Cu diffusion along the coincidence interface of Ru(0001) with Si-terminated 3C-SiC(111), matched at 4:3 surface cells, rotated by 30°, SiC strained by 1.4% and 1.4% by r2SCAN (remark: this method missed its lab check; an idealized interface) → energy difference between substitutional Cu and the most stable state of Cu there 0.00 eV, relative energy of the substitutional Cu–vacancy pair on Ru sites, referenced to the most stable Cu state there 1.72 eV
Cu diffusion along the coincidence interface of Rh(111) with β-Si3N4(0001), matched at 25:3 surface cells, rotated by 30°, Si3N4 strained by 2% and 2% by RPBE (remark: the same calculation in r2SCAN missed its lab check; an idealized interface) → energy difference between substitutional Cu and the most stable state of Cu there 0.00 eV, relative energy of the substitutional Cu–vacancy pair on Rh sites, referenced to the most stable Cu state there 0.78 eV, excess energy of interstitial or interstitialcy Cu over the most favorable Cu state there 0.96 eV